Computed values

formula  symmetry  system  functional  remark  isotropic hyperfine coupling constant of ¹⁷⁷Hf [MHz]  ¹⁷⁷Hf dipolar HFC A_dip (A∥ = A_iso + 2A_dip) [MHz]
monoclinic HfO2  P21/c  W on Hf's site next to a vacancy of Hf, charge -1, spin 1/2, about C1 symmetry, nucleus: Hf with 7 O at 2.04 to 2.26 Å, 4.28 Å from the atom with the most spin  r2SCAN on HSE06 geometries  this charge is never the stable one; the isotropic part lacks core polarization  1.79  0.44